a (001)-oriented OsAl3 surface (P42/mnm, #136) was studied in r²SCAN+rVV10 (remark: may be polar), where its surface energy equals 2.3 J/m².